Calculated properties

r2SCAN+rVV10 predicts that the reaction O-H* + Hf(NMe2)4 → O-Hf(NMe2)3* + HNMe2 (Hf(NMe2)4 = tetrakis(dimethylamido)hafnium) at a full inhibitor layer of (dimethylamino)trimethylsilane (bound by SiMe3(NMe2) + H* → SiC3H9* + C2H7N; 3.1 per nm²), less one molecule per cell, on OH-terminated monoclinic HfO2(-111) (2.3 terminal and 2.3 bridging OH nm⁻²) (surface cell area 1.31 nm²) (remark: not checked against measurements; a surface atom is drawn up, over an unknown barrier; other bonds change too; the reference layer relaxed to a lower form) has a ΔE, separated reactants → separated products of -1.37 eV.
rev-vdW-DF2//r2SCAN+rVV10 predicts that MoF6 adsorbed on rutile SnO2(110) bearing 4.7 on-top (terminal) OH and 4.7 bridging OH per square nanometre (surface cell area 1.29 nm²) (remark: not checked against measurements; includes a surface proton's move; sensitive to the slab's thickness) has an adsorption energy for molecular (undissociated) adsorption, negative if favorable of -0.85 eV.